{"formula": "cubic AsB", "sg": "F-43m", "case": "substitutional beryllium on the boron site paired with a hydrogen interstitial defect, charge state 0, Cs symmetry", "xc": "RPBE at r2SCAN's lattice", "H–Be bond length at the defect (64-site supercell, single k-point) [angstrom]": 1.381}